Q: What does HSE06 hybrid DFT give for cadmium on the germanium site in argutite (GeO2) (in its lowest form at each charge) (remark: the supercell may bias an open shell's anisotropy; not checked against measurements)?
A: The change in formation energy at a hydrostatic volume change of -1.5% (charge -1, Fermi level at the valence band top) is 320 meV, the change in formation energy at a hydrostatic volume change of +1.5% (charge -1, Fermi level at the valence band top) is -308 meV, the change in formation energy at -2% biaxial strain in the (001) plane (charge -1, Fermi level at the valence band top) is 595 meV, the change in formation energy at +2% biaxial strain in the (001) plane (charge -1, Fermi level at the valence band top) is -482 meV, the change in formation energy at -1% strain under uniaxial stress along [100] (charge -1, Fermi level at the valence band top) is 77 meV and the change in formation energy at +1% strain under uniaxial stress along [100] (charge -1, Fermi level at the valence band top) is -72 meV.

Q: What does HSE06 hybrid DFT give for the lanthanum–copper complex (La_Al–Cu_i) in α-Al2O3 (in its lowest form at each charge) (remark: not checked against measurements)?
A: The change in formation energy at a hydrostatic volume change of -1.5% (charge +1, Fermi level at the valence band top) is 692 meV, the change in formation energy at a hydrostatic volume change of +1.5% (charge +1, Fermi level at the valence band top) is -673 meV, the change in formation energy at -2% biaxial strain in the (001) plane (charge +1, Fermi level at the valence band top) is 1693 meV, the change in formation energy at +2% biaxial strain in the (001) plane (charge +1, Fermi level at the valence band top) is -1356 meV, the change in formation energy at -1% strain under uniaxial stress along [100] (charge +1, Fermi level at the valence band top) is 288 meV and the change in formation energy at +1% strain under uniaxial stress along [100] (charge +1, Fermi level at the valence band top) is -247 meV.